We ran r2SCAN (on a learned potential's structures, which DFT didn't relax again where its forces were small, with any size correction from that potential's own relaxations) on CaH2S2 [P-3m1] (ion: Ca, by: vacancy, directions: 1) and found that its migration barrier for Ca by vacancies is 0.63 eV.
We ran r2SCAN (on a learned potential's structures, which DFT didn't relax again where its forces were small, with any size correction from that potential's own relaxations) on CaHgO2 [R-3m] (ion: Ca, by: vacancy, directions: 1) and found that its migration barrier for Ca by vacancies is 1.48 eV.
When Ca5Sb3F [P6_3/mcm] (ion: Ca, by: vacancy, directions: 1) is calculated with r2SCAN (on a learned potential's structures, which DFT didn't relax again where its forces were small, with any size correction from that potential's own relaxations), the migration barrier for Ca by vacancies is 0.72 eV.
We ran r2SCAN (on a learned potential's structures, which DFT didn't relax again where its forces were small, with any size correction from that potential's own relaxations) on SrCa2N2 [P-3m1] (ion: Ca, by: vacancy, directions: 1) and found that its migration barrier for Ca by vacancies is 0.67 eV.